Calculated properties

compound & space group & functional & mean net atomic charge of Ce from Bader analysis [e] & mean net atomic charge of Rh from Bader analysis [e] & mean net atomic charge of In from Bader analysis [e] \\
\hline
Ce2RhIn8 & P4/mmm & r²SCAN & 1.21 & -0.99 & -0.18 \\